First-principles data

When InGaP2 (indium gallium phosphide) (P3m1, no. 156) ((0001) in-plane biaxial strain of +2.4%, no out-of-plane cell relaxation) is calculated with GFN1-xTB (tight binding), the lowest q = 0 optical phonon frequency ν_opt (minus sign if imaginary) is 58.68 cm⁻¹.
When WMoO6 (tungsten molybdenum oxide) (Imma, no. 74) ((100) in-plane biaxial strain of +1%, no out-of-plane cell relaxation) is calculated with PBE0@PBE, the calculated minimum vertical band gap is 2.376 eV.
When Sb3AlN3As (P3m1, no. 156) is calculated with DFT (PBE) (remark: doubtful: it includes the strain energy of another functional's geometry), the formation energy per atom is 0.14 eV per atom.
When HfTi3Si4 (hafnium titanium silicide) (Pmmm, no. 47) (ε_biax = +1.5% in the (001) plane) is calculated with r2SCAN meta-GGA, the distance from hafnium to the furthest atom in its first coordination sphere is 2.904 Å and the strain perpendicular to the (001) plane is -1.238 %.
We ran DFT (PBE) on ScGa2AlO6 (scandium gallium aluminum oxide) (R3, no. 146) (strained +2.4% in shear between [11-20] and [1-100]) and found that its direction-averaged hole mass mh (harmonic mean) is 2.019 m_0, its E_strain is 1.728 meV atom⁻¹ and its shear stress is 2.265 GPa.
When Hg2Be2S3Se (P3m1) is calculated with SevenNet-l3i5 (machine-learned potential), the V/N is 21.1 Å³ per atom.
When Ca2Mn2SiO7 (P21, no. 4) is calculated with PBE+U, the magnetization M is 0.00 μ_B/atom.
We ran DFT (PBEsol) on Li2TaNbO6 (lithium tantalum niobium oxide) (Amm2, no. 38) and found that its direction-averaged hole mass mh (harmonic mean) is 3.211 m_0.
We ran optB88-vdW on In2GaAs2Sb (P-3m1, no. 164) (ε_biax = -2.4% in the (0001) plane) (remark: doubtful) and found that its mean density of states in a window of roughly ±0.2 eV centred on EF is 0.463 states/eV per atom.
When Ga2NP (P-4m2) is calculated with PET-MAD-S 1.6 (machine-learned potential), the Hill-averaged shear modulus GH is 71.09 GPa, the Young's modulus E in the Hill approximation is 178.8 GPa, the stiffness matrix element C11 is 236.6 GPa, the stiffness matrix element C12 is 46.92 GPa, the stiffness matrix element C13 is 92.08 GPa and the stiffness matrix element C33 is 170.4 GPa.
We ran SevenNet-0 (machine-learned potential) on TiNbMoN3 (P3m1) and found that its V/N is 10.3 Å³ per atom.
When ZnBi2O6 (zinc bismuth oxide) (Pmn21, no. 31) (+1.2% [010] uniaxial strain) is calculated with DFT (PBE), the distance from bismuth to the furthest atom in its first coordination sphere is 2.222 Å and the ⟨ε⊥⟩ is -0.287 %.